Computed values

vdW-DF3-opt2 predicts that BaMg2Au (Cmcm) has a volume of 27.7 Å³ per atom.